## LaIrPtSn₂ (space group P4/nmm)
r2SCAN results
calculated Eg (with SOC): 0.00 eV

## Ag2Te3 (space group Immm)
HSE06 results
calculated Eg (with SOC): 0.00 eV

## Mo₂IrB₂ (space group Immm)
r2SCAN results
calculated Eg (with SOC): 0.00 eV

## Ti₂MnFePt₂Ga₂ (space group P-4m2)
r2SCAN results
calculated Eg (with SOC): 0.00 eV

## La₂CuSbS₆ (space group P2₁/c)
r2SCAN results
calculated Eg (with SOC): 0.00 eV

## NiPd₃Au₄ (space group I4/mmm)
r2SCAN results
calculated Eg (with SOC): 0.00 eV

## Ba₄IrGa₃ (space group Pmm2)
r2SCAN results
calculated Eg (with SOC): 0.00 eV

## Sc₂Au₂Zn (space group P4/mbm)
r2SCAN results
calculated Eg (with SOC): 0.00 eV

## NiPt₄Au (space group P4/mmm)
r2SCAN results
calculated Eg (with SOC): 0.00 eV

## Pt₂GaSn (space group P-6m2)
r2SCAN results
calculated Eg (with SOC): 0.00 eV

## Rh₂SnSi (space group P2₁/c)
r2SCAN results
calculated Eg (with SOC): 0.00 eV

## Ba₂NiIrSi₂ (space group P-4m2)
r2SCAN+rVV10 results
calculated Eg (with SOC): 0.00 eV

## RbAm₂SbS₈ (space group Cm)
r2SCAN+rVV10 results
calculated Eg (with SOC): 0.00 eV

## SnSiP3 (space group Pnma)
HSE06 results
calculated Eg (with SOC): 0.00 eV

## CuInSn (space group F-43m)
r2SCAN results
calculated Eg (with SOC): 0.00 eV

## Sc4Ir3 (space group R-3m)
r2SCAN results
calculated Eg (with SOC): 0.00 eV